Ti substituting for Zr at the 180° domain wall on (010) in ferroelectric orthorhombic (Pca2_1) ZrO2, tetragonal order parameter of opposite sign on the two sides, polar layers in registry, local Pbca stacking, charge q = 0, defect at (0, 0, 0) referred to the nonpolar parent cell, 54 Å² of wall per defect | LDA on r2SCAN+rVV10 geometries (remark: not checked against measurements) | binding energy between defect and domain wall, Eb > 0 for attraction: 0.006 eV | energy difference between the two domains (absolute value): 0.001 eV
the gas-phase dissociative electron attachment e⁻ + MoF4(NH2) → MoF4⁻ + NH2 | ωB97M-V//ωB97X-D3(BJ) (remark: not checked against measurements) | Eth (thermochemical, 0 K): 0.48 eV
gas-phase reaction HfF4(NCMe) → HfF4 + MeCN, NCMe: acetonitrile | a collision-limit estimate on r2SCAN-D4//PBE0-D3(BJ) (remark: not checked against measurements) | log10 of an upper bound on the high-pressure rate constant in s⁻¹ at 200 °C: 8.5 | log10 of an upper bound on the high-pressure rate constant in s⁻¹ at 300 °C: 10.0 | log10 of an upper bound on the high-pressure rate constant in s⁻¹ at 400 °C: 11.0
amorphous ZrO2, reaction Zr-O + H2O → Zr-OH + H-O of one molecule with one Zr-O bond, mean over 3 typical bonds | rev-vdW-DF2 on r2SCAN+rVV10 geometries (remark: barely checked against measurements; a learned potential made the glass; probably about 0.2 eV too low, to judge by coupled cluster on molecules; the search is unsure in glasses with a metal; at some sites the attacked bond doesn't fully break) | ETS (vs. free gas + empty glass): 1.72 eV
the reaction SiCl2CH3* → SiClCH3* + Cl* on Si-terminated TaSi2(10-12) | optB88-vdW//rev-vdW-DF2 (remark: not checked against measurements) | ΔE of reaction with adsorbates at infinite separation: -0.25 eV
O vacancy in a stack of orthorhombic Hf0.5Zr0.5O2 between W(001) electrodes with 6.0 more O per nm², site bound to 1 Hf and 2 Zr in the o-Hf0.5Zr0.5O2 layer, 7.1 Å away from the electrode's terminating plane at interface 1, defect density 7.5 × 10¹³ cm⁻² | LAK (remark: one site in one model; only metastable here; not checked against measurements) | defect formation energy, EF set by the metal electrode, μ from the total energy of the O2 molecule: 6.28 eV | O scavenging energy with the electrode interior taking up this site's O interstitially (negative = energy gain): 6.58 eV | energy to move O from this site to the nearer interface (negative if favorable): 2.14 eV
intermediate of the proton-transfer (protolysis) reaction RhCl(CO)2 + N2H4 → Rh(NH2NH)(CO)2 + HCl in the gas phase, total spin 0, its only reacting bonds being the reactant-side H-N and the product-side Rh-N | ωB97X-D3(BJ) | H–Cl distance (bond formed in the reaction): 2.00 Å | Mayer bond index of the H-Cl bond that the reaction creates: 0.26
dissociative electron ionisation of an isolated SiBr4 molecule into SiBr3⁺, atomic bromine and 2 outgoing electrons | B2GP-PLYP-D3(BJ)//ωB97X-D3(BJ) (remark: not checked against measurements) | Eth (thermochemical, 0 K): 11.28 eV
formation of the Te(NCO)⁺/NCO⁻ ion pair in electron collisions with free Te(NCO)2 molecules | ωB97M-V//ωB97X-D3(BJ) (remark: not checked against measurements) | Eth (thermochemical, 0 K): 7.71 eV
clean Ir(111) surface, C atom (in C4O4W; bonded to O and W; one of 4 alike) of the adsorbed product of the step W(CO)5* → W(CO)4* + CO* (earlier: W(CO)6 dissociates at its bond to CO), coverage 0.98 × 10¹⁴ cm⁻² | PBEsol ΔSCF on r2SCAN+rVV10 geometries (remark: its lab check passed, but had no case like this; the product may have lower forms) | EB(C 1s) (EF = 0, calibrated to one experimental line): 285.45 eV
HfF2Cl + Cl⁻ channel of DEA to gaseous HfF2Cl2 | r2SCAN-D4//ωB97X-D3(BJ) (remark: not checked against measurements) | Eth (thermochemical, 0 K): 1.72 eV
a single Cu adatom on Rh(111) with a quarter monolayer of S | r2SCAN+rVV10 (remark: not checked against measurements; the program warned about an electronic state; the slab's magnetism may be an artefact; the added element's arrangement is assumed) | minimum activation energy for surface diffusion by hopping: 0.280 eV
tBuCOOH adsorbed on amorphous SiO2 with 2.1 OSiMe3 and 2.1 OH per nm², coverage 0.69 per nm², reacted: C6H13O2 (with CH3 from the surface, on Si) | r2SCAN+rVV10 (remark: not checked against measurements; one small patch, and a learned potential made the glass; the surface is metastable, as it has a lower form; other products may be lower) | ΔE_ads, reactive, from the gas phase (exothermic < 0): -1.22 eV
F-containing a-Al2O3 with 5.4 HF/nm² adsorbed (rearranged structure), reaction HF(g) → HF(surface, split or whole), surface unit cell of 1.11 nm² | rev-vdW-DF2//r2SCAN+rVV10 (remark: not checked against measurements; a rebuilt layer, which a real surface needn't reach; one patch of a glass that a learned potential made) | average reaction energy from zero to this coverage: -1.22 eV | mean ΔE_rxn from 3.6 nm⁻² up to this coverage: -1.13 eV
initially bare monoclinic HfO2(-111), then modified (O replaced by 2 Br: 3.1 per nm²), recoil ejection of Br from the surface, kick along the outward normal to the Br atom, which has 1 Br-Hf bond to the surface and is outermost, 1.31 nm² cell at 0 K | r2SCAN (remark: not checked against measurements) | ΔE for removal of neutral Br to infinity (all atoms frozen): 4.93 eV
an isolated pair of neutral Ne and Nb atoms, lowest electronic state found, spin-unrestricted | scalar-relativistic r2SCAN | spin-squared expectation value ⟨S²⟩ at 1.8 Å: 8.75 | spin-squared expectation value ⟨S²⟩ at 2 Å: 8.75 | spin-squared expectation value ⟨S²⟩ at 2.2 Å: 8.75 | spin-squared expectation value ⟨S²⟩ at 2.4 Å: 8.75 | spin-squared expectation value ⟨S²⟩ at 2.6 Å: 8.75
gaseous SbH2(iPr), name: dihydrido(isopropyl)antimony | ωB97X-D3(BJ) | Sb Hirshfeld charge: 0.18 e | charge from Hirshfeld population analysis on each terminal H bound to the central Sb: -0.06 e | isopropyl Hirshfeld charge: -0.06 e
the gas-phase dissociative ionization e⁻ + InH2Ph → InHPh + H⁺ + 2 e⁻ | B2GP-PLYP-D3(BJ)//ωB97X-D3(BJ) (remark: not checked against measurements) | Eth (thermochemical, 0 K): 16.54 eV
reaction AlCl3* → AlCl2* + Cl* on Al/Ni-terminated NiAl(110) precovered with 7.5 Cl per nm², 0.94 nm² surface supercell | optB88-vdW//rev-vdW-DF2 (remark: the same calculation in rev-vdW-DF2 missed its lab check on clean surfaces' barriers; the layer rearranges into a higher form than its reference, and a lower one may exist; an adsorbed state may be short-lived; the barrier may be too high, as the path starts above the reactants' lowest state; the saddle has no imaginary mode on a rigid slab) | Ea from the adsorbed reactant: 0.90 eV
CH2CHCHC adsorbate on Ni(111) | rev-vdW-DF2 | net QTAIM charge on the adsorbate: -0.59 e | adsorption-induced work function change at a coverage of one adsorbate per 0.85 nm²: -0.75 eV | highest adsorbate normal-mode frequency (harmonic approximation): 3045 cm-1
Zr–O bond cleavage in Zr(OH)3-OZr(OH)3 (a cluster model of ZrO2) by H2PO4⁻ in aqueous solution, extra explicit waters: 3, etchant: 1 M, path: new group binds to the metal first | PBE0-D3(BJ)/SMD//B3LYP-D4 (remark: this method missed its lab check; the change with temperature is unreliable; the metal has fewer neighbors than in many solids, so may react far more easily than its film; the metal may hold too few waters; ωB97M-V's barriers on metals are below measured ones; forms with a further bridge, which can be much lower, were left out) | log10 of the per-bond transition state theory rate in s⁻¹ at 80 °C in 1 M etchant: 6.2 | log10 of the per-bond transition state theory rate in s⁻¹ at 160 °C in 1 M etchant: 7.3
CH3CHCH adsorbate on Co(0001) | rev-vdW-DF2 | net QTAIM charge on the adsorbate: -0.45 e | adsorption-induced work function change at a coverage of one adsorbate per 0.85 nm²: -0.61 eV | highest adsorbate normal-mode frequency (harmonic approximation): 3007 cm-1
gas-phase reaction GaF3(NCMe) → GaF3 + MeCN, NCMe: acetonitrile | a collision-limit estimate on CCSD(T)//PBE0-D3(BJ) (remark: not checked against measurements) | log10 of an upper bound on the high-pressure rate constant in s⁻¹ at 200 °C: 4.5 | log10 of an upper bound on the high-pressure rate constant in s⁻¹ at 300 °C: 6.7 | log10 of an upper bound on the high-pressure rate constant in s⁻¹ at 400 °C: 8.2
oxygen vacancy (V_O) in amorphous indium zinc oxide with In:Zn = 1:1, 162-atom cell, configuration 2, Fermi energy at the conduction band edge, ½O2 reference | r2SCAN (remark: a learned potential made the glass; not checked against measurements) | lowest defect formation energy over all sites, charge state +2: 1.45 eV | lowest defect formation energy over all sites, charge state 0: 2.31 eV